First-principles data

SrW2O6 (C2/m), (010) facet, 13.2 Å thick by r2SCAN => CBM depth below vacuum 4.51 eV
KIrS2 (R-3m), (11-20) surface, 9.3 Å film by optB86b-vdW => CBM depth below vacuum 3.37 eV
germanous oxide (Pca2_1), 2D sheet, number of layers: 2 by rVV10 => CBM depth below vacuum 2.95 eV
Bi2Se2Te (R3m), sheet, 3 layers by HISS (remark: doubtful) => CBM depth below vacuum 4.44 eV